## orthorhombic Co5Sc2B4(0 1 0) (Fmmm)
RPBE results
E_ads(O) from RPBE: -2.546 eV

## cubic PbCs2Br6 (Fm-3m)
r²SCAN+rVV10 results
shear modulus μ: 8 GPa
tensile modulus: 21 GPa

## trigonal Cu2Li5Ge2(0001) (P-3m1)
DFT (r2SCAN) results
remark: on (0001), O next to Li, H to Cu and Ge
energy of dissociatively adsorbed H2O with adjacent fragments, using the r²SCAN functional: -0.54 eV

## rhombohedral Bi3S4 (R-3m)
r²SCAN+D4 results
crystallographic density Dx: 6.79 g/cm^3
decomposition energy ΔEd (compound minus competing phases): 115 meV atom⁻¹
density of states at the Fermi level: 0.32 per eV per atom

## trigonal FeMn5(11-20) (P-3m1)
DFT (r2SCAN) results
surface energy: 1.73 J m⁻²

## triclinic SnZr8Si7 (P-1)
DFT (r2SCAN) results
ΔEf: -0.89 eV per atom

## Rh2UO6 (P42/mnm)
DFT (r2SCAN) results
computed VBM–CBM gap: 0.65 eV

## ZrNbGe (I4/mmm), (001) surface
DFT (r2SCAN) results
surface energy: 1.79 J m⁻²

## LuVO3 (Pnma), (121) surface
r²SCAN+U results
valence band maximum below the vacuum level: 4.54 eV

## triclinic TiHf3Sr4O12(-1 1 2) (P-1)
DFT (r2SCAN) results
surface energy: 1.39 J m⁻²

## Rh2Bi3 (P63/mmc), (0001) surface, sites: 1
RPA, on RPBE's structures results
OOH adsorption energy (RPA): 3.89 eV

## Sc3GaO6 (R-3), (21-31) surface
DFT (r2SCAN) results
surface energy: 1.40 J m⁻²